{"formula": "hexagonal BaTiO₃", "sg": "P6₃/mmc, no. 194", "xc": "r²SCAN", "bulk modulus (K) [GPa]": 155, "lab value": "BaTiO3 (tetragonal, P4mm): bulk modulus = 162.8 GPa (single crystal, 298 K, Reuss value from single-crystal elastic constants)"}
{"formula": "TbInO₃", "sg": "P6₃cm, no. 185", "xc": "r²SCAN", "remark": "signs depend on the cell's orientation", "piezoelectric stress constant (e15) [C/m2]": 0.01, "piezoelectric stress constant (e31) [C/m2]": -0.04, "piezoelectric stress constant (e33) [C/m2]": 0.01}
{"formula": "Ag₂CdSiTeS₃", "sg": "Cm, no. 8", "xc": "r²SCAN", "Fröhlich polaron constant α of conduction electrons": 0.496, "electron polaron binding energy E_p [meV]": 14, "polaron effective mass m*_p (electron) [m_e]": 0.21, "Fröhlich coupling constant α for holes": 1.07, "polaronic binding energy of a hole [meV]": 30, "hole polaron effective mass [m_e]": 1.0}
{"formula": "CaMoN₃", "sg": "C2/m, no. 12", "case": "mobile holes (h⁺)", "xc": "HSE06 with spin–orbit coupling", "Seebeck coefficient at 900 K and a carrier concentration of 1e+18 cm⁻³ [μV/K]": 827, "Seebeck coefficient at 900 K and a carrier concentration of 1e+19 cm⁻³ [μV/K]": 631, "Seebeck coefficient at 900 K and a carrier concentration of 1e+20 cm⁻³ [μV/K]": 432, "Seebeck coefficient at 900 K and a carrier concentration of 1e+21 cm⁻³ [μV/K]": 229}